Calculated properties

barium zirconium tin oxide (Ba2ZrSnO6) (P4/mmm) | LDA | volume 13.9 Å³ per atom